Computed values

Task: estimate the DFT-PBE result for bcc iron (Im3̄m).
Answer: net spin moment 2.25 μB/atom
In the lab, it shows a saturation moment per atom of 2.22 μB (ground state).

Task: estimate the DFT-PBEsol result for tetragonal Fe₂CoNi (P4/mmm) (+3% shear strain between [001] and [100]).
Answer: net spin moment 1.94 μB/atom

Task: estimate the DFT (r2SCAN) result for tetragonal Pb₂RuNbO₆ (P4/mcc).
Answer: net spin moment 0.10 μB/atom

Task: estimate the DFT-PBE result for tetragonal Ag₂MnGeS₄ (I4̄2m) (remark: not the ground state).
Answer: net spin moment 0.62 μB/atom

Q: What does DFT-PBEsol give for B2 CoAl (Pm-3m) (on the lattice of CoGa)?
A: The net spin moment is 0.00 μB/atom.

Task: estimate the AM05 result for orthorhombic VSe₂ (vanadium diselenide) (Pnnm).
Answer: net spin moment 0.33 μB/atom

Q: What does DFT-PBE give for Co2NiPtCu4 (P4mm)?
A: The net spin moment is 0.51 μB/atom.

Q: What does rev-vdW-DF2 give for hexagonal CrPCl (P6̄m2) (at 2 GPa)?
A: The net spin moment is 0.78 μB/atom.

Task: estimate the DFT-PBEsol result for rhombohedral CoNi₂Al (R3̄m).
Answer: net spin moment 0.53 μB/atom

Task: estimate the DFT-PBEsol result for monoclinic Fe₂OS (C2/m).
Answer: net spin moment 0.00 μB/atom

Q: What does hybrid DFT (HSE06) give for cubic Mg₂VO₄ (Fd3̄m) (spins ferromagnetic)?
A: The net spin moment is 0.14 μB/atom.

Q: What does DFT-PBEsol give for orthorhombic Fe₂Pt₂PdNi₃ (Pmm2) (-3% uniaxial strain along [001])?
A: The net spin moment is 1.14 μB/atom.

Task: estimate the WC result for hexagonal Co₃Ni (P6̄m2).
Answer: net spin moment 1.37 μB/atom

Task: estimate the DFT (r2SCAN) result for orthorhombic Ca₄Cr₂O₇ (Cmce).
Answer: net spin moment 0.00 μB/atom

Q: What does PBE+U give for orthorhombic InCrO₃ (Pna2₁) (spins ferromagnetic)?
A: The net spin moment is 0.60 μB/atom.

Q: What does DFT-PBE give for cubic Fe₉Co₇ (Pm3̄m)?
A: The net spin moment is 2.30 μB/atom.